First-principles data

Formula	Symmetry	Functional	Energy of formation [eV/atom]
KV2S2O	P4/mmm	DFT (PBEsol)	-1.48